Computed values

Within Boltzmann equation in r2SCAN+rVV10, Cd₄ZnTe₅ [#160] is found to have a wave-like tunneling fraction of the lattice thermal conductivity at 300 K from the Boltzmann transport equation with r2SCAN of 3.31 %, a ratio of maximum to minimum directional lattice thermal conductivity at 300 K from the Boltzmann transport equation with the r2SCAN functional of 1.06, a minimum principal component of κ_ph(300 K) from the BTE at the r²SCAN level of 3.57 W/m·K, a ⟨Γ/ω⟩ (phonon BTE, r2SCAN, 300 K) of 2.31 % and a direction-averaged lattice thermal conductivity κ_L at 300 K from dispersion-corrected r2SCAN of 3.72 W/m·K.

Within DFT-HSE06, MgSb₂O₄ [#135] is found to have a κ_lat (a axis, 300 K, HSE06 BTE) of 3.10 W/m·K, a lattice thermal conductivity κ_b at 300 K from HSE06 BTE calculations of 3.10 W/m·K, a lattice thermal conductivity along the c axis at 300 K (BTE, HSE06) of 5.84 W/m·K, a κ-weighted median phonon MFP (HSE06, BTE, 300 K) of 26.5 nm, a κ_L,avg (300 K, isotopically pure, BTE, HSE06) of 4.07 W/m·K and a four-phonon scattering fraction for heat-carrying phonons at 300 K (BTE, HSE06) of 15.4 %.

Zr₆ZnBi₂ [#189] was studied in DFT-r2SCAN, where its electron-phonon resistivity at 300 K equals 43.5 μΩ cm.

Ti₃GeO₈ [#71] was studied in G₀W₀@r2SCAN, before the exciton, where its calculated fundamental gap from G0W0 without electron–hole interaction equals 3.15 eV.